Computed values

| formula | functional | remark | sheet density [10¹²/cm²] | least buckling of a nitride plane [Å] | depth of the electron gas [Å] | subband splitting [eV] |
|---|---|---|---|---|---|---|
| Hf on nitride planes Al·Al·Al·Al·Al·Al on GaN at −1.6% strain, In in channel plane 2 | GGA-PBEsol | planes in order from the GaN | 16.7 | 0.59 | 3.66 | 0.968 |